First-principles data

[r2SCAN on r2SCAN+rVV10 geometries] pristine Co(0001), Cl atom (bonded to 3 Co of the surface) of reacted WOCl4 (split into Cl3OW (on Co) and Cl (on Co)), coverage 1.19 per nm² (remark: other products may be lower): net Bader charge of the chlorine atom in the ground state = -0.53 e, Q_Bader of Cl (final state, incl. core-hole charge) = -0.03 e, gain in QTAIM electron population of the adsorbate due to the core hole (exaggerates the charge transfer) = 0.61
[r2SCAN on r2SCAN+rVV10 geometries] clean anatase TiO2(101), Cl atom (in ClF2; bonded to 2 F, and to O of the surface) of reacted ClF3 (split into ClF2 (on O) and F (on Ti)), coverage 0.86 per nm² (remark: other products may be lower): net Bader charge of the chlorine atom in the ground state = 1.24 e
[r2SCAN] Ni3Si (space group Pm-3m), Cl migration by the interstitial mechanism, at the highest saddle for diffusion in three dimensions, Cl next to 4 Ni and 1 Si, host Ni displaced off the lattice sites: QTAIM atomic charge q(Cl) = -0.66 e, QTAIM atomic basin volume of Cl = 12.4 Å³
[r2SCAN on r2SCAN+rVV10 geometries] bare Ge(100) in the p(2×2) buckled-dimer reconstruction, Cl atom (bonded to B, and to Ge of the surface) of intact adsorbed BCl3, coverage 0.78 per nm² (remark: partly dissociated, with a bond stretched by over 18%; at best metastable, as a reacted form is lower): net Bader charge of the chlorine atom in the ground state = -0.56 e, Q_Bader of Cl (final state, incl. core-hole charge) = 0.02 e, gain in QTAIM electron population of the adsorbate due to the core hole (exaggerates the charge transfer) = 0.40
[r2SCAN on r2SCAN+rVV10 geometries] bare NiSi(010), in the setting Pnma, whose b is the shortest axis, Cl atom (bonded to Al, and to Ni of the surface) of intact adsorbed AlMeCl2, coverage 0.89 per nm² (remark: the thin slab distorts; the surface is metastable, as it has a lower form; at best metastable, as a reacted form is lower): net Bader charge of the chlorine atom in the ground state = -0.76 e, Q_Bader of Cl (final state, incl. core-hole charge) = -0.10 e, gain in QTAIM electron population of the adsorbate due to the core hole (exaggerates the charge transfer) = 0.45
[r2SCAN on r2SCAN+rVV10 geometries] α-cristobalite SiO2(101) surface with 4.9 F atoms per nm², Cl atom (bonded to Ta; Cl-Ta 2.32 Å; one of 4 alike) of intact adsorbed TaCl5, coverage 0.61 per nm²: net Bader charge of the chlorine atom in the ground state = -0.51 e, Q_Bader of Cl (final state, incl. core-hole charge) = 0.10 e, gain in QTAIM electron population of the adsorbate due to the core hole (exaggerates the charge transfer) = 0.05, initial-state Cl 2p3/2 CLS range over like atoms (max − min) = 0.05 eV
[r2SCAN] monoclinic ZrO2 (space group P21/c), Cl on O's site next to Ga on Zr's site, charge -2, on the O site with 3 Zr at 2.05 to 2.16 Å, atom: Cl with 1 Ga at 2.54 Å, 4 Zr at 2.56 to 3.11 Å and 9 O at 2.75 to 3.10 Å, part of the defect: net Bader charge on Cl in the ground state = -0.73 e
[r2SCAN on r2SCAN+rVV10 geometries] β-Si3N4(0001) (6.0 NH2/nm², 6.0 NH/nm²), Cl atom (in Cl2Sb; bonded to Sb; one of 2 alike) of the adsorbed product of the step N-H* + SbCl3 → N-SbCl2* + HCl, coverage 0.67 per nm² (remark: the product may have lower forms): net Bader charge of the chlorine atom in the ground state = -0.59 e, initial-state Cl 2p3/2 CLS range over like atoms (max − min) = 0.16 eV
[r2SCAN on r2SCAN+rVV10 geometries] pristine C54 TiSi2(001), Cl atom (bonded to Mo) of intact adsorbed MoOCl4, coverage 0.64 per nm² (remark: the thin slab distorts; the surface is metastable, as it has a lower form; partly dissociated, with a bond stretched by over 18%; at best metastable, as a reacted form is lower; a charge-transfer final state, so the main line may lie higher): Q_Bader of Cl (final state, incl. core-hole charge) = 0.03 e, gain in QTAIM electron population of the adsorbate due to the core hole (exaggerates the charge transfer) = 0.82
[r2SCAN on r2SCAN+rVV10 geometries] HfO2(001) (monoclinic, aminated, 3.8 bridging NH2 + 3.8 bridging OH per nm²), Cl atom (bonded to Hf, and to Hf of the surface; accepting an H bond from N; one of 2 alike) of intact adsorbed HfCl4, coverage 0.95 per nm² (remark: the surface is metastable, as it has a lower form): net Bader charge of the chlorine atom in the ground state = -0.67 e, Q_Bader of Cl (final state, incl. core-hole charge) = 0.03 e, gain in QTAIM electron population of the adsorbate due to the core hole (exaggerates the charge transfer) = 0.16, initial-state Cl 2p3/2 CLS range over like atoms (max − min) = 0.07 eV